Computed values

## gaseous YCl2(NiPr2)⁻, doublet, rearranged, anion of: dichloro(diisopropylamido)yttrium
ωB97X-D3(BJ) results
Y Hirshfeld charge: 0.18 e
net charge on each Cl atom from Hirshfeld population analysis: -0.40 e
Hirshfeld spin density on Y: 0.89
Hirshfeld atomic spin population of each Cl: 0.02